DFT results

pristine Ru(0001), reaction CoCp2 → C10H9Co* + H* (by C-H scission; CoCp2 = bis(cyclopentadienyl)cobalt) at a full inhibitor layer of bis(dimethylamino)dimethylsilane (bound by SiMe2(NMe2)2 → SiC6H17N2* + ½ H2; 1.9 per nm²), slab cell with a surface area of 1.57 nm²
functional: optB88-vdW//r²SCAN+rVV10
remark: not checked against measurements; the inhibitors move aside, over an unknown barrier
energy of the transition state with respect to the separated reactants: 0.42 eV
activation energy Ea referenced to the adsorbed state: 1.27 eV
TS energy on the inhibited surface relative to that on the uninhibited surface, each at its best site: 1.71 eV
reaction energy before product desorption, relative to the separated reactants: -0.49 eV